{"compound": "SrCoSi", "space_group": "P4/nmm", "method": "PBEsol", "formation energy [eV per atom]": -0.52}
{"compound": "Na2ThAu2Te4", "space_group": "C2/m", "method": "PBEsol", "remark": "doubtful", "hole mass (harmonic mean over directions) [m_e]": 0.272}
{"compound": "CdHg3O4", "space_group": "Pm-3m", "method": "r²SCAN", "density [g/cm³]": 11.52, "mean distance to the nearest neighbour [Å]": 2.411, "lattice constant a [Å]": 4.823, "mean distance from Cd to its 6 nearest neighbours [Å]": 2.411, "mean distance from Hg to its 6 nearest neighbours [Å]": 2.411}
{"compound": "zinc tin trioxide (ZnSnO3)", "space_group": "Amm2", "expt.": "ZnSnO3 (phase not stated): band gap = 3.5 eV (1e+20 carriers per cm³)", "method": "MS1", "computed band gap [eV]": 0.57}
{"compound": "Cd2GeSe4", "space_group": "I-42m", "system": "(001) in-plane biaxial strain of +1.6%", "method": "r²SCAN", "strain normal to the (001) plane [%]": -2.199}
{"compound": "Ba3As2P4N8O6", "space_group": "P-1", "system": "[001] axis strained by +2.4%, remaining dimensions unchanged", "method": "r2SCANh", "computed smallest direct gap [eV]": 5.094, "energy relative to the unstrained cell [meV/atom]": 4.976, "uniaxial stress, positive in tension [GPa]": 4.751}
{"compound": "Li2Ga2Se3Te", "space_group": "C2", "system": "(010) in-plane biaxial strain of +1%", "method": "r²SCAN", "static dielectric constant": 8.5}
{"compound": "VMo", "space_group": "Cmmm", "method": "PBEsol", "volume [Å³ per atom]": 14.1}
{"compound": "WTiSiGe3", "space_group": "Amm2", "method": "r²SCAN", "electron-phonon coupling constant λ": 0.328, "electrons' mean free path at 300 K [nm]": 9.745}
{"compound": "NbCuAl", "space_group": "P4/nmm", "method": "PBEsol", "resistivity times mean free path, ρλ (in the basal plane) [10⁻¹⁶ Ω m²]": 9.085, "resistivity times mean free path, ρλ (along c) [10⁻¹⁶ Ω m²]": 22.67, "Poisson's ratio (Hill average)": 0.341, "longitudinal speed of sound in a polycrystal [km/s]": 5.510, "transverse speed of sound in a polycrystal [km/s]": 2.704, "elastic Debye temperature [K]": 365.9}
{"compound": "AuCuIn4", "space_group": "P4/mmm", "system": "(110) in-plane biaxial strain of +1%", "method": "HSE06", "volume [Å³ per atom]": 22.7}
{"compound": "HfPbGe2O8", "space_group": "Pmmm", "method": "r2SCAN+rVV10", "electron effective mass [electron masses]": 0.23}
{"compound": "CuCNS", "space_group": "P6_3mc", "method": "PBEsol", "remark": "doubtful", "mean lattice thermal conductivity at 300 K [W/(m K)]": 4.237, "lattice thermal conductivity across the c axis at 300 K [W/(m K)]": 3.728, "mean lattice thermal conductivity at 300 K with a single isotope of each element [W/(m K)]": 4.256}
{"compound": "Ge13C", "space_group": "I-4m2", "system": "(001) in-plane biaxial strain of +1%", "method": "r²SCAN", "lattice constant a [Å]": 3.944, "lattice constant c [Å]": 38.49, "density [g/cm³]": 5.304, "mean distance to the nearest neighbour [Å]": 2.390, "shortest distance from C to its first shell of neighbours [Å]": 2.222, "longest distance from C to its first shell of neighbours [Å]": 2.222}
{"compound": "Al4P3As", "space_group": "R-3m", "method": "LDA", "formation energy [eV per atom]": -0.36}
{"compound": "Cr2Mn3Al", "space_group": "P4/mmm", "system": "at 20 GPa", "method": "HSE06", "density of states within about 0.2 eV of the Fermi level [states/eV per atom]": 0.231}
{"compound": "YTlSe2", "space_group": "R-3m", "expt.": "a = 4.2, c = 23.26 Å (α-NaFeO2 type); YTlSe2 (monoclinic): density = 6.34 g/cm³ (X-ray)", "method": "r²SCAN", "lattice constant a [Å]": 4.170, "lattice constant c [Å]": 23.23, "density [g/cm³]": 6.426, "mean distance to the nearest neighbour [Å]": 2.991, "mean distance from Y to its 6 nearest neighbours [Å]": 2.881}
{"compound": "Sc2Si", "space_group": "P-3m1", "method": "MACE-MPA-0 (machine-learned potential)", "remark": "doubtful: it includes the strain energy of another functional's geometry", "formation energy [eV per atom]": -0.18}
{"compound": "Ir2SeSF2", "space_group": "Pm", "method": "PET-MAD-S 1.6+D3(BJ) (machine-learned potential)", "volume [Å³ per atom]": 16.8}
{"compound": "InGa2BAs4", "space_group": "R3m", "method": "PBEsol", "density of states within about 0.2 eV of the Fermi level [states/eV per atom]": 0.038, "shear modulus (Hill average) [GPa]": 39.12, "Young's modulus (Hill average) [GPa]": 99.37, "elastic constant C11 [GPa]": 119.1, "elastic constant C12 [GPa]": 46.87, "elastic constant C13 [GPa]": 38.86}
{"compound": "La3YO", "space_group": "Pm-3m", "method": "MACE-MPA-0 (machine-learned potential)", "shear modulus (Hill average) [GPa]": 31.25, "Young's modulus (Hill average) [GPa]": 78.67, "elastic constant C11 [GPa]": 80.79, "elastic constant C12 [GPa]": 41.03, "elastic constant C44 [GPa]": 42.33, "Poisson's ratio (Hill average)": 0.259}
{"compound": "LaYMo2N6", "space_group": "Pm", "method": "HSE06", "highest zone-centre vibration of the computed cell [cm⁻¹]": 981.1}
{"compound": "YSc2InN4", "space_group": "Pmm2", "method": "optPBE-vdW", "hole mass (harmonic mean over directions) [m_e]": 0.413}
{"compound": "MgV2Rh3", "space_group": "P4/mmm", "method": "PBEsol", "bulk modulus [GPa]": 181}